DFT results

NiAl (space group Pm3̄m), one N atom captured by the Ni monovacancy | r²SCAN (remark: not checked against measurements) | base-10 logarithm of the number of vacancies per host atom needed to bind half of the nitrogen atoms at 100 °C -14.6 | base-10 logarithm of the number of vacancies per host atom needed to bind half of the nitrogen atoms at 400 °C -8.3 | base-10 logarithm of the number of vacancies per host atom needed to bind half of the nitrogen atoms at 800 °C -5.3
the 180° domain wall on (010) in polar orthorhombic (Pca21) HfO2, with the tetragonal pattern reversed and the polar layers in register, which is locally Pbca, at -3% biaxial strain across the polar axis | r²SCAN (remark: not checked against measurements) | domain-wall energy -91.5 mJ/m² | barrier to translate the whole wall by one step with each O remaining in its original cation tetrahedron 470.5 mJ/m² | change in polarization across the wall, with oxygen staying in its cation tetrahedron 124.2 μC cm⁻²
HfI4 adsorbed on hydroxylated anatase TiO2(001), with 4.7 terminal OH per nm², coverage 0.78 per nm², intact | r²SCAN+rVV10 (remark: the real surface's reconstruction is left out) | net Bader charge of the adsorbate 0.10 e | VL shift upon adsorption 0.30 eV
process e⁻ + MgH(NH₂) → MgH⁻ + NH₂ (DEA, gas phase) | PBE0-D3(BJ)//ωB97X-D3(BJ) (remark: not checked against measurements) | 0 K thermochemical limit for the reaction 2.62 eV